compound & space group & case & method & work function [eV] \\
\hline
SrCu$_2$Si & Cmcm & (150) facet & r2SCAN meta-GGA & 3.24 \\
B2 RuAl & Pm-3m & (110) surface & r2SCAN+rVV10 & 4.84 \\
HfTi$_2$ & P6/mmm & (11-22) facet & r2SCAN meta-GGA & 3.80 \\
LaNiGe & P4/nmm & (001) facet, without spin polarization & r2SCAN meta-GGA & 2.03 \\